DFT results

Within a collision-limit estimate on PBE0-D3(BJ), the gas-phase reaction VI3 → VI2 + I (remark: not checked against measurements) is found to have a log10 k∞ (s⁻¹), upper bound, 200 °C of -6.3, a log10 k∞ (s⁻¹), upper bound, 300 °C of -2.5 and a log10 k∞ (s⁻¹), upper bound, 400 °C of 0.2.
Within a collision-limit estimate on ωB97M-V//PBE0-D3(BJ), the gas-phase reaction ZnMe(SH) → ZnMe + SH (remark: not checked against measurements) is found to have a log10 k∞ (s⁻¹), upper bound, 200 °C of -23.6, a log10 k∞ (s⁻¹), upper bound, 300 °C of -16.6 and a log10 k∞ (s⁻¹), upper bound, 400 °C of -11.6.
Within a collision-limit estimate on CCSD(T)//PBE0-D3(BJ), the gas-phase reaction SiMe3(Me-amd) → SiMe3 + Me-amd (Me-amd: N,N'-dimethylacetamidinato) (remark: not checked against measurements; the program warned about an electronic state) is found to have a log10 k∞ (s⁻¹), upper bound, 200 °C of -26.2, a log10 k∞ (s⁻¹), upper bound, 300 °C of -18.1 and a log10 k∞ (s⁻¹), upper bound, 400 °C of -12.4.
Within a collision-limit estimate on PBE0-D3(BJ), the gas-phase reaction [NbI5]2 → 2 NbI5 (remark: not checked against measurements) is found to have a log10 k∞ (s⁻¹), upper bound, 200 °C of 11.9.
the gas-phase reaction Cr(CO)5(OH2) → Cr(CO)4(OH2) + CO was studied in a collision-limit estimate on ωB97M-V//PBE0-D3(BJ) (remark: not checked against measurements; a structure keeps a stray imaginary mode), where its log10 k∞ (s⁻¹), upper bound, 200 °C equals 3.9, its log10 k∞ (s⁻¹), upper bound, 300 °C equals 6.3 and its log10 k∞ (s⁻¹), upper bound, 400 °C equals 8.0.
the gas-phase reaction Sc(dmap)3 → Sc(dmap)2 + dmap (dmap: 1-dimethylamino-2-propoxo) was studied in a collision-limit estimate on ωB97M-V//PBE0-D3(BJ) (remark: not checked against measurements; the functionals disagree widely), where its log10 k∞ (s⁻¹), upper bound, 200 °C equals -36.3, its log10 k∞ (s⁻¹), upper bound, 300 °C equals -26.1 and its log10 k∞ (s⁻¹), upper bound, 400 °C equals -18.9.
the gas-phase reaction SiH2(SMe2) → SiH2 + Me2S was studied in a collision-limit estimate on r2SCAN-D4//PBE0-D3(BJ) (remark: not checked against measurements), where its log10 k∞ (s⁻¹), upper bound, 200 °C equals 2.5, its log10 k∞ (s⁻¹), upper bound, 300 °C equals 5.0 and its log10 k∞ (s⁻¹), upper bound, 400 °C equals 6.8.
the gas-phase reaction La(acnac)3 → La(acnac)2 + acnac (acnac: 4-methylamino-3-penten-2-onato) was studied in a collision-limit estimate on ωB97M(2)//PBE0-D3(BJ) (remark: not checked against measurements; the functionals disagree widely), where its log10 k∞ (s⁻¹), upper bound, 200 °C equals -33.3, its log10 k∞ (s⁻¹), upper bound, 300 °C equals -23.9 and its log10 k∞ (s⁻¹), upper bound, 400 °C equals -17.2.
the gas-phase reaction CuCl(SMe2) → CuCl + Me2S was studied in a collision-limit estimate on r2SCAN-D4//PBE0-D3(BJ) (remark: not checked against measurements), where its log10 k∞ (s⁻¹), upper bound, 200 °C equals -4.6, its log10 k∞ (s⁻¹), upper bound, 300 °C equals -0.8 and its log10 k∞ (s⁻¹), upper bound, 400 °C equals 1.9.
the gas-phase reaction Ga(NMe2)2(OiPr) → Ga(NMe2)2 + OiPr was studied in a collision-limit estimate on CCSD(T)//PBE0-D3(BJ) (remark: not checked against measurements), where its log10 k∞ (s⁻¹), upper bound, 200 °C equals -23.8, its log10 k∞ (s⁻¹), upper bound, 300 °C equals -16.1 and its log10 k∞ (s⁻¹), upper bound, 400 °C equals -10.8.
Within a collision-limit estimate on ωB97M-V//PBE0-D3(BJ), the gas-phase reaction NbCl4(NHMe) → NbCl4 + NHMe (remark: not checked against measurements) is found to have a log10 k∞ (s⁻¹), upper bound, 200 °C of -8.0, a log10 k∞ (s⁻¹), upper bound, 300 °C of -3.3 and a log10 k∞ (s⁻¹), upper bound, 400 °C of -0.1.
the gas-phase reaction [Sc(SiMe3)3]2 → 2 Sc(SiMe3)3 was studied in a collision-limit estimate on ωB97M(2)//PBE0-D3(BJ) (remark: not checked against measurements), where its log10 k∞ (s⁻¹), upper bound, 200 °C equals -17.7, its log10 k∞ (s⁻¹), upper bound, 300 °C equals -10.7 and its log10 k∞ (s⁻¹), upper bound, 400 °C equals -5.9.
the gas-phase reaction CuCp(OH2) → CuCp + H2O was studied in a collision-limit estimate on ωB97M-V//PBE0-D3(BJ) (remark: not checked against measurements), where its log10 k∞ (s⁻¹), upper bound, 200 °C equals 7.4, its log10 k∞ (s⁻¹), upper bound, 300 °C equals 9.0 and its log10 k∞ (s⁻¹), upper bound, 400 °C equals 10.0.
Within a collision-limit estimate on PBE0-D3(BJ), the gas-phase reaction VMeCl3 → VCl3 + Me (remark: not checked against measurements) is found to have a log10 k∞ (s⁻¹), upper bound, 200 °C of -0.6, a log10 k∞ (s⁻¹), upper bound, 300 °C of 2.6 and a log10 k∞ (s⁻¹), upper bound, 400 °C of 4.8.
Within a collision-limit estimate on PBE0-D3(BJ), the gas-phase reaction HfCl3(OSiMe3) → HfCl3 + OSiMe3 (remark: not checked against measurements) is found to have a log10 k∞ (s⁻¹), upper bound, 200 °C of -43.9, a log10 k∞ (s⁻¹), upper bound, 300 °C of -32.8 and a log10 k∞ (s⁻¹), upper bound, 400 °C of -25.1.
the gas-phase reaction WMe5 → WMe4 + Me was studied in a collision-limit estimate on PBE0-D3(BJ) (remark: not checked against measurements), where its log10 k∞ (s⁻¹), upper bound, 200 °C equals -0.3, its log10 k∞ (s⁻¹), upper bound, 300 °C equals 2.9 and its log10 k∞ (s⁻¹), upper bound, 400 °C equals 5.2.
the gas-phase reaction Ga(NH2)2(NMe2) → Ga(NH2)(NMe2) + NH2 was studied in a collision-limit estimate on CCSD(T)//PBE0-D3(BJ) (remark: not checked against measurements), where its log10 k∞ (s⁻¹), upper bound, 200 °C equals -23.1, its log10 k∞ (s⁻¹), upper bound, 300 °C equals -15.8 and its log10 k∞ (s⁻¹), upper bound, 400 °C equals -10.8.
Within a collision-limit estimate on ωB97M(2)//PBE0-D3(BJ), the gas-phase reaction V(NHMe)4 → V(NHMe)3 + NHMe (remark: not checked against measurements) is found to have a log10 k∞ (s⁻¹), upper bound, 200 °C of -15.8, a log10 k∞ (s⁻¹), upper bound, 300 °C of -9.5 and a log10 k∞ (s⁻¹), upper bound, 400 °C of -5.1.
Within a collision-limit estimate on ωB97M-V//PBE0-D3(BJ), the gas-phase reaction AsMe2F → AsMe2 + F (remark: not checked against measurements) is found to have a log10 k∞ (s⁻¹), upper bound, 200 °C of -33.0, a log10 k∞ (s⁻¹), upper bound, 300 °C of -24.3 and a log10 k∞ (s⁻¹), upper bound, 400 °C of -18.2.
Within a collision-limit estimate on ωB97M(2)//PBE0-D3(BJ), the gas-phase reaction SiCl3(NHtBu) → SiCl3 + NHtBu (remark: not checked against measurements) is found to have a log10 k∞ (s⁻¹), upper bound, 200 °C of -29.1, a log10 k∞ (s⁻¹), upper bound, 300 °C of -20.5 and a log10 k∞ (s⁻¹), upper bound, 400 °C of -14.4.
the gas-phase reaction W(NtBu)2(NEt2)2 → W(NtBu)2(NEt2) + NEt2 was studied in a collision-limit estimate on ωB97M(2)//PBE0-D3(BJ) (remark: not checked against measurements), where its log10 k∞ (s⁻¹), upper bound, 200 °C equals -19.2, its log10 k∞ (s⁻¹), upper bound, 300 °C equals -12.2 and its log10 k∞ (s⁻¹), upper bound, 400 °C equals -7.3.
Within a collision-limit estimate on PBE0-D3(BJ), the gas-phase reaction BMe2(hfac) → BMe2 + hfac (hfac: hexafluoroacetylacetonato) (remark: not checked against measurements) is found to have a log10 k∞ (s⁻¹), upper bound, 200 °C of -37.6, a log10 k∞ (s⁻¹), upper bound, 300 °C of -27.2 and a log10 k∞ (s⁻¹), upper bound, 400 °C of -20.0.
the gas-phase reaction SeH(SiH3) → SeH + SiH3 was studied in a collision-limit estimate on ωB97M(2)//PBE0-D3(BJ) (remark: not checked against measurements), where its log10 k∞ (s⁻¹), upper bound, 200 °C equals -18.6, its log10 k∞ (s⁻¹), upper bound, 300 °C equals -12.4 and its log10 k∞ (s⁻¹), upper bound, 400 °C equals -8.1.
the gas-phase reaction InCl2(acac) → InCl2 + acac (acac: acetylacetonato) was studied in a collision-limit estimate on ωB97M(2)//PBE0-D3(BJ) (remark: not checked against measurements), where its log10 k∞ (s⁻¹), upper bound, 200 °C equals -20.4, its log10 k∞ (s⁻¹), upper bound, 300 °C equals -13.2 and its log10 k∞ (s⁻¹), upper bound, 400 °C equals -8.2.
the gas-phase reaction Ru(PhEt)(C4H6) → Ru(C4H6) + PhEt (C4H6: butadiene, PhEt: ethylbenzene) was studied in a collision-limit estimate on r2SCAN-D4//PBE0-D3(BJ) (remark: not checked against measurements), where its log10 k∞ (s⁻¹), upper bound, 200 °C equals -14.0, its log10 k∞ (s⁻¹), upper bound, 300 °C equals -8.1 and its log10 k∞ (s⁻¹), upper bound, 400 °C equals -3.9.
the gas-phase reaction [TaH5]2 → 2 TaH5 was studied in a collision-limit estimate on r2SCAN-D4//PBE0-D3(BJ) (remark: not checked against measurements), where its log10 k∞ (s⁻¹), upper bound, 200 °C equals -14.5, its log10 k∞ (s⁻¹), upper bound, 300 °C equals -8.8 and its log10 k∞ (s⁻¹), upper bound, 400 °C equals -4.8.
the gas-phase reaction PCl4 → PCl3 + Cl was studied in a collision-limit estimate on ωB97M-V//PBE0-D3(BJ) (remark: not checked against measurements), where its log10 k∞ (s⁻¹), upper bound, 200 °C equals 6.0, its log10 k∞ (s⁻¹), upper bound, 300 °C equals 7.7 and its log10 k∞ (s⁻¹), upper bound, 400 °C equals 8.9.
Within a collision-limit estimate on CCSD(T)//PBE0-D3(BJ), the gas-phase reaction MoF5(NH2) → MoF5 + NH2 (remark: not checked against measurements) is found to have a log10 k∞ (s⁻¹), upper bound, 200 °C of -5.2, a log10 k∞ (s⁻¹), upper bound, 300 °C of -1.0 and a log10 k∞ (s⁻¹), upper bound, 400 °C of 2.0.
the gas-phase reaction GeMe3(NHiPr) → GeMe3 + NHiPr was studied in a collision-limit estimate on PBE0-D3(BJ) (remark: not checked against measurements), where its log10 k∞ (s⁻¹), upper bound, 200 °C equals -16.7, its log10 k∞ (s⁻¹), upper bound, 300 °C equals -10.3 and its log10 k∞ (s⁻¹), upper bound, 400 °C equals -5.8.
Within a collision-limit estimate on r2SCAN-D4//PBE0-D3(BJ), the gas-phase reaction TePhCl → TeCl + Ph (remark: not checked against measurements; spin-orbit coupling is treated only roughly) is found to have a log10 k∞ (s⁻¹), upper bound, 200 °C of -8.5, a log10 k∞ (s⁻¹), upper bound, 300 °C of -3.9 and a log10 k∞ (s⁻¹), upper bound, 400 °C of -0.6.
Within a collision-limit estimate on ωB97M(2)//PBE0-D3(BJ), the gas-phase reaction HfF2Cl2 → HfF2Cl + Cl (remark: not checked against measurements) is found to have a log10 k∞ (s⁻¹), upper bound, 200 °C of -38.8, a log10 k∞ (s⁻¹), upper bound, 300 °C of -29.1 and a log10 k∞ (s⁻¹), upper bound, 400 °C of -22.3.
the gas-phase reaction Si(OH)(OtBu)3 → Si(OtBu)3 + OH was studied in a collision-limit estimate on ωB97M(2)//PBE0-D3(BJ) (remark: not checked against measurements), where its log10 k∞ (s⁻¹), upper bound, 200 °C equals -45.1, its log10 k∞ (s⁻¹), upper bound, 300 °C equals -34.0 and its log10 k∞ (s⁻¹), upper bound, 400 °C equals -26.3.